First-principles data

[HSE06] Bi3CsRb2SSe3Te2 in Cm, no. 8 (remark: doubtful: it includes the strain energy of another functional's geometry): energy of mixing from Cs3Bi3Te2SSe3 and Rb3Bi3Te2SSe3 in the Cm structure = 1.804 meV/atom